DFT results

Compound  Case  Method  Remark  Result
CH₃C(C)NC on Al/Co-terminated CoAl(110) in the presence of preadsorbed iodine (2.2 × 10¹⁴ atoms/cm²)  lateral cell area: 0.91 nm²  r2SCAN+rVV10//rev-vdW-DF2  the same calculation in rev-vdW-DF2 missed its lab check on clean surfaces; the energy of spin polarization is rev-vdW-DF2's; the slab's lower magnetic state isn't used  E_f [CH₄(g)/NH₃(g)/H₂(g) reference] 5.06 eV
Ni(iPr-dad) adsorbed on Al-terminated Ni2Al3(10-11)  iPr-dad: 1,4-diisopropyl-1,4-diazabutadiene  optB88-vdW//rev-vdW-DF2  the same calculation in rev-vdW-DF2 missed its lab check  formation energy referenced to solid Ni and gas-phase CH₄, NH₃ and H₂ 4.29 eV
oxygen vacancy near the a-La₂O₃/a-SiO₂ interface  4.1 Å inside amorphous La₂O₃ from interface 1, site with 4 bonds to La, EF set at EV of amorphous La₂O₃, exchange with O₂ molecules  HSE06  one site in one model; a lower electronic state wasn't relaxed; not converged with the cell's size; not checked against measurements  formation energy of the 0 charge state 6.06 eV
a Si vacancy near the interface of SiO2 on Si0.75Ge0.25(110) strained to Si  0.8 Å into the Si0.75Ge0.25 from interface 1, at a site bonded to 1 O + 3 Si, Fermi level at the VBM of Si0.75Ge0.25, against Si  r2SCAN  one site in one model; includes a wider rearrangement of the stack; not checked against measurements  formation energy of the +1 charge state 2.46 eV; formation energy of the -1 charge state 2.47 eV; formation energy of the -2 charge state 3.37 eV
adsorbed CF₃C(O)CHC(CF)O on θ-CuAl₂(101) with mixed Al/Cu termination  -  r2SCAN+rVV10//rev-vdW-DF2  the same calculation in rev-vdW-DF2 missed its lab check  reaction energy of formation from gaseous H₂O, CH₄, HF and H₂ 7.93 eV
NH₂NH adsorbed on ethylbenzene-precovered Ru(10-15) (1.8 PhEt/nm²)  1.69 nm² cell, PhEt: ethylbenzene  RPBE//rev-vdW-DF2  the same calculation in rev-vdW-DF2 missed its lab check on clean surfaces  formation energy relative to NH₃(g) and H₂(g) 1.33 eV
In vacancy close to the interface between Al₂O₃ and the In-terminated InP(001) surface  1.2 Å into the InP from interface 1, the upper cation-terminated (001) face of InP against Al2O3, at a site bonded to 2 O + 2 P, Fermi level at the VBM of InP, against tetragonal In  r2SCAN  one site in one model; the defect moves or rebonds away from this site; not checked against measurements  formation energy of the 0 charge state 2.51 eV
O interstitial (O_i) near the interface, o-Hf₀.₅Zr₀.₅O₂(100) on a-SiO₂  4.8 Å into the amorphous SiO2 from interface 1, bonded to 2 Si at charge 0, bonded to 2 Si at charge -2, Fermi level at the VBM of orthorhombic Hf0.5Zr0.5O2, against O2 molecules  HISS  one site in one model; the defect moves or rebonds away from this site; not checked against measurements  formation energy of the 0 charge state 1.86 eV
C_i near the interface of nitrided SiO₂ with polar-face 4H-SiC  1.8 Å into the amorphous SiO2 from interface 1, the Si face, (0001), of 4H-SiC against nitrided SiO2, bonded to 1 C + 1 H at charge +2, bonded to 1 C + 2 Si at charge -2, Fermi level at the VBM of 4H-SiC, against graphite  HSE06  one site in one model; not converged with the cell's size; not checked against measurements  formation energy of the -2 charge state 6.86 eV
CHOH adsorbate on NiAl(100), Al-terminated  -  optB88-vdW//rev-vdW-DF2  the same calculation in rev-vdW-DF2 missed its lab check  E_f [CH₄(g)/H₂O(g)/H₂(g) reference] 0.70 eV
a Ga vacancy near the interface of Si3N4 on the polar faces of Al0.25Ga0.75N  3.9 Å into the Al0.25Ga0.75N from interface 2, the N face, (000-1), of Al0.25Ga0.75N against Si3N4, at a site bonded to 4 N, Fermi level at the VBM of Al0.25Ga0.75N, against α-Ga  HISS  one site in one model; the defect moves or rebonds away from this site; a hybrid's energy for a metal is a doubtful reference; not checked against measurements  formation energy of the +4 charge state 3.19 eV; formation energy of the +3 charge state 3.86 eV; formation energy of the +2 charge state 5.40 eV; formation energy of the -2 charge state 12.19 eV
single H atom bound to the Mo(110) slab already carrying 2.3 C2H5C5H4 fragments per nm²  lateral cell area: 1.75 nm²  optB88-vdW//rev-vdW-DF2  the same calculation in rev-vdW-DF2 missed its lab check on clean surfaces  formation energy E_f with respect to gaseous H₂ -0.67 eV
cyclic surface species cyclo[CCH₂CHCHCH] on the mixed hafnium/nitrogen-terminated HfN(100) face  -  r2SCAN+rVV10//rev-vdW-DF2  the same calculation in rev-vdW-DF2 missed its lab check  formation energy relative to CH₄(g) and H₂(g) 5.58 eV
SiHI₂ adsorbed on CsCl-type RuSi(110), Ru/Si termination, Si precoverage 10.3 nm⁻²  lateral cell area: 0.97 nm²  RPBE//rev-vdW-DF2  the same calculation in rev-vdW-DF2 missed its lab check on clean surfaces  E_f [HI(g)/SiH₄(g)/H₂(g) reference] -1.46 eV; ΔE_ads relative to the clean surface (positive = weaker adsorption) 0.70 eV
vacancy on the Ga site near the interface of HfO₂ and GaN (0001)  1.6 Å into the GaN from interface 2, the N face, (000-1), of GaN against HfO2, at a site bonded to 4 N, Fermi level at the VBM of GaN, against α-Ga  r2SCAN  one site in one model; the defect moves or rebonds away from this site; includes a wider rearrangement of the stack; not converged with the cell's size; not checked against measurements  formation energy of the +4 charge state 0.73 eV
SiH₃SiHSiH₃ on tetragonal MoSi₂(112), Si-terminated, precovered with N(CH₃)₂ (4.0 nm⁻²)  lateral cell area: 1.24 nm²  rev-vdW-DF2  this method missed its lab check on clean surfaces  formation energy relative to SiH₄(g) and H₂(g) -0.01 eV; ΔE_ads relative to the clean surface (positive = weaker adsorption) 1.07 eV